Calculated properties

Formula & Symmetry & System & Method & Remark & Surface energy γ [J/m²] \\
\hline
Zn6Se5Te & P31m & (10-10)-oriented surface, d_slab = 6.0 Å & GGA-PBEsol & - & 0.4 \\
KCN & Cc & (010)-oriented surface, d_slab = 10.9 Å & PET-OMAD-S (machine-learned potential) & doubtful: the cell isn't fully relaxed & 0.2 \\
Ag2CuIn4 & C2/m & (001)-oriented surface, d_slab = 10.5 Å & MACE-MPA-0 (machine-learned potential) & - & 0.5 \\
Ti2NbSn & Ama2 & (110)-oriented surface, d_slab = 6.4 Å & r²SCAN & - & 1.8 \\
HfTaGe & I4/mmm & (100)-oriented surface, d_slab = 7.7 Å & GGA-PBEsol & - & 2.6 \\
La6Sn3O2 & I4/mmm & (101)-oriented surface, d_slab = 9.5 Å & SevenNet-0 (machine-learned potential) & - & 0.6 \\
TiPdZnAl & F-43m & (110) surface, 10.9 Å film & MS-PBEl & doubtful: it includes the strain energy of another functional's geometry & 1.4 \\
BaMnPF & P4/nmm & (100) surface, 5.9 Å film & HSE06 & doubtful: it includes the strain energy of another functional's geometry & 1.1 \\